Computed values

| Compound | Space group | System | Method | Remark | Result |
|---|---|---|---|---|---|
| HfSnS2Te2 | P3m1 | neutral Sn-on-Hf antisite, 24-atom cell, from the pure elements | r2SCAN+D3(BJ) | - | formation energy 3.55 eV |
| B2 RuV | - | - | LDA | - | density of states N(E) averaged over approximately EF ± 0.4 eV 1.580 states/eV per atom |
| Ga₂Zn₂Pt₂Sc | R3̄m | (0001) surface plane, 20.7 Å slab | PET-MAD-S 1.6 (machine-learned potential) | - | surface formation energy 1.23 J/m^2 |
| Ca3Ir2Si4 | C2/m | Ta substituting for Ca (8-fold site), 1 in 9 | LDA | - | density of states N(E) averaged over approximately EF ± 0.4 eV 0.437 states/eV per atom |
| TlAgMnSnBr6 | R3 | - | PET-OMat-S (machine-learned potential) | - | B0 24 GPa |
| Ir₂U | Fd3̄m | La_{U} defect, 1/8 substitution | HISS | doubtful | total magnetic moment per cell 17.02 Bohr magnetons |
| PbHg₂BeS₄ | P4̄2m | - | HSE | doubtful: it includes the strain energy of another functional's geometry | ΔHf -0.38 eV atom⁻¹ |
| Hf₄BN₂ | Cmcm | neutral V_{Hf} defect (next to 2 B and 3 N), 42-site supercell | r²SCAN | - | density of states N(E) averaged over approximately EF ± 0.4 eV 0.386 states/eV per atom |
| cubic titanium trialuminide | - | Ge_{Al} defect, 1/24 substitution | HSE | doubtful | ΔE_sub 0.65 eV |
| Pd₃V | Pm3̄m | (111) surface plane, 4.4 Å slab | MEAM (force field) | - | surface formation energy 1.83 J/m^2 |
| GaIr₂Ca₃ | R3̄c | neutral Irᵢ defect, 24-atom supercell, referenced to the pure elements | TM | doubtful: it includes the strain energy of another functional's geometry | formation energy -0.14 eV |
| InPd₇ | Fm3̄m | - | optB88-vdW | - | density of states N(E) averaged over approximately EF ± 0.4 eV 1.190 states/eV per atom |
| Ga₃In₂As₃Sb₂ | Imm2 | (100) surface plane, 6.3 Å slab | LDA | doubtful: it includes the strain energy of another functional's geometry | surface formation energy 0.64 J/m^2 |
| ZrMnIrGe | F-43m | - | r²SCAN | doubtful | electron band mass 2.10 m₀ |
| AlCoCl₆ | - | neutral V_{Cl} defect in a sheet, 32-site supercell | r²SCAN | doubtful: the run may have ended in a false, metastable or unconverged electronic or spin state | height difference Δz between the highest and lowest atoms 2.944 angstrom; mean radial displacement of the defect's first coordination shell (positive outward) 0.292 angstrom; largest atomic shift in the host crystal 0.360 angstrom |
| Ga₄PAs₂Sb | P4̄2m | neutral Oᵢ defect, 32-site supercell | BLYP | - | computed widest band gap in the vicinity of the Fermi level 0.237 eV; computed gap between the highest occupied and lowest unoccupied levels 0.237 eV |
| TaMoSi | P-62m | - | r2SCAN-L | - | density of states N(E) averaged over approximately EF ± 0.4 eV 0.388 states/eV per atom |
| V₇Ge | Pm3̄ | Si_{Ge} defect, 1/4 substitution | PET-OMat-S (machine-learned potential) | - | ΔE_sub -0.55 eV |
| W₆Ta | I4/mmm | (001) surface plane, 11.1 Å slab | HSE | - | density of states N(E) averaged over approximately EF ± 0.2 eV 0.778 states/eV per atom |
| Mg₂HgCdSSe₃ | Cm | - | r²SCAN | - | ΔHf -0.99 eV atom⁻¹ |
| CuNbSe₂ | P6₃mc | (112̄0) surface plane, 5.3 Å slab | BEEF-vdW | doubtful: it includes the strain energy of another functional's geometry | surface formation energy 0.72 J/m^2 |
| CrCoCu₂O₄ | C2/m | Ga_{Cr} defect, 1/4 substitution | r2SCAN+rVV10 | - | total magnetic moment per cell 3 Bohr magnetons; maximum local spin moment 2.525 Bohr magnetons |
| Al₂Ir₃Ta | P4/mmm | In_{Al} defect, 1/8 substitution | HSE | doubtful: it includes the strain energy of another functional's geometry | ΔE_sub 2.73 eV |
| K3ScTa2O9 | P-3m1 | Zr substituting for Ta, 1 in 6 | r2SCAN+SOC | - | ΔE_sub 1.82 eV |
| Li₂Rb₂SiO₄ | P1̄ | - | mBJ | - | computed band gap Eg 6.56 eV |
| BiInTe₂ | R3̄m | (112̄0) surface plane, 4.5 Å slab | r²SCAN | - | average nearest-neighbor distance 2.979 angstrom; film thickness (nucleus to nucleus) 2.303 angstrom; shortest interatomic distance 2.894 angstrom |
| Al₁₀CuCoW₄ | Pmmm | - | GGA-PBEsol | - | density of states N(E) averaged over approximately EF ± 0.4 eV 0.357 states/eV per atom; degree of spin polarisation around EF -42.27 %; polycrystalline shear modulus in the Voigt-Reuss-Hill approximation 103.1 GPa; polycrystalline Young's modulus (Hill) 256.2 GPa; maximum local spin moment 1.452 Bohr magnetons; ν (Hill average) 0.243 |
| Sb₈SeS₅Te₆ | Cm | - | rev-vdW-DF2 | - | ΔHf -0.19 eV atom⁻¹ |
| Mg4ZnSe5 | I-4m2 | - | r²SCAN | - | hole effective mass (harmonic mean over directions) 0.588 m₀ |
| BeHg3TeS3 | R3m | - | GGA-PBEsol | - | speed of sound (longitudinal, polycrystalline) 3.406 km/s; shear sound speed (polycrystalline) 1.672 km/s; Debye temperature from elastic constants 193.7 K |
| orthorhombic-I hafnia | Pbca | (010) surface plane, 15.0 Å slab | WC | - | ionisation energy 7.03 eV |
| ZnCo₆Ti₅ | Immm | - | PET-OMat-S (machine-learned potential) | - | B0 153 GPa |